With LAK + Boltzmann transport, we obtain for PtSi(010) in the MnP structure with 8.2 × 10^14 O atoms/cm², deposited at random and then annealed (arithmetic mean, n = 2 samples, simulation cell 134 Å² in area) (remark: the same calculation in r2SCAN missed its lab check on pure metals) a diffuseness 1 - p of electron scattering (share of drift momentum lost, 0 if specular) of 0.645, an added resistivity times thickness per surface of a thick film (averaged over current directions) of 18.49 μΩ cm nm, an added resistivity times thickness per surface of a thick film (current along [100]) of 19.97 μΩ cm nm and an added resistivity times thickness per surface of a thick film (current along [001]) of 17.01 μΩ cm nm.